Hg3Zn2STe4 (space group Cm) / PET-MAD-S 1.6 (machine-learned potential) / formation energy: -0.37 eV/atom
scheelite-type ScVO₄ / OFR2 / formation energy: -2.99 eV/atom
Pb3HgSe2Te2 (space group R3m) / LDA / formation energy: -0.33 eV/atom
W₂IrAg (space group Pmmm, #47) / r2SCAN / formation energy: 0.28 eV/atom
GaAl₂B₂N₅ (space group Cm, #8) / r2SCAN / formation energy: -1.03 eV/atom
Pb4SeTe3 (space group P4/mmm) / PET-OMAD-S (machine-learned potential) / formation energy: -0.40 eV/atom
Rh₂PtCuAl₄ (space group R3̄m, #166) / PET-OMat-S (machine-learned potential) / formation energy: -0.82 eV/atom
Fe₃Mo₃Ge₂ (space group R32, #155) / PBEsol / formation energy: -0.01 eV/atom
CsCl3 (space group R-3m) / MACE-MPA-0 (machine-learned potential) / formation energy: -1.17 eV/atom
AuGaS₂ (space group R3̄m, #166) / HSE06 / formation energy: -0.47 eV/atom
Y₃CoAl₃Sn₂ (space group P6̄2m, #189) / MS-B86bl / formation energy: -0.66 eV/atom
CsInBiH (space group P3m1, #156) / RPA@r2SCAN / formation energy: -0.31 eV/atom